TaGe2Sb (R3m), +2% biaxial strain in the (0001) plane
functional: DFT-PBEsol
volume: 20.7 Å³/atom